Computed values

formula & symmetry & system & theory & net moment [μB per atom] \\
\hline
rhombohedral FeNaO2 & R-3m & +1.6% axial strain along [0001] at fixed cross-section & DFT (LDA) & 0.25 \\